Computed values

Ia-3 In2O3 with 9.5×10²⁰ Ta atoms/cm³ occupying 3.12% of the In positions, ordered neutral dopants, site CN = 6 (O neighbors), undoped-host lattice (r2SCAN), site sym. 2, w/o SOC
functional: HSE06 on r2SCAN geometries
remark: not checked against measurements; another form is close in energy, and other methods may prefer it
mean energy of the lowest Ta d level in the conduction band (above the valence band edge): 5.37 eV
bottom of the lowest Ta d level in the conduction band (above the valence band edge): 5.33 eV
top of the lowest Ta d level in the conduction band (above the valence band edge): 5.43 eV
filling of the lowest Ta d level in the conduction band: 0.0 %
share on Ta of the lowest Ta d level in the conduction band: 50 %

tantalum-doped R3m InGaZnO4 with a dopant concentration of 1.4×10²¹ cm⁻³ (11.1% of the indium sites), non-SOC calculation, crystal with distinct Ga and Zn layers, ordered array of charge-neutral dopants, undoped lattice constants from r2SCAN
functional: LAK on r2SCAN geometries
remark: not checked against measurements; its carriers are neither clearly free nor bound
mean energy of the lowest Ta d level in the conduction band (above the valence band edge): 3.70 eV
bottom of the lowest Ta d level in the conduction band (above the valence band edge): 3.44 eV
top of the lowest Ta d level in the conduction band (above the valence band edge): 3.79 eV
filling of the lowest Ta d level in the conduction band: 7 %
share on Ta of the lowest Ta d level in the conduction band: 58 %